DFT results

Task: estimate the PBEsol result for CsRb2MgBr5 (Immm).
Answer: lowest optical phonon at the zone centre (negative if imaginary) 35.70 cm⁻¹, mean electronic relative permittivity 2.890 and long-wavelength refractive index (mean over directions) 1.700

Task: estimate the mBEEF result for cubic MoP2 (#227).
Answer: volume 46.1 Å³/atom